First-principles data

Calculations on Ho-doped polar orthorhombic Hf0.5Zr0.5O2 (Pca2₁) with Ho on 12.5% of cation sites and charge-compensating vacancies on 3.12% of O sites (0 GPa, Hf14Zr14Ho4O62 quasirandom supercell, single configuration, single domain, 1-axis on the long axis, 3-axis on the polarization vector as defined from cubic fluorite) with LDA (remark: not checked against measurements) yield an elastic constant C44 of 69 GPa, an elastic constant C55 of 68 GPa and an elastic constant C66 of 97 GPa.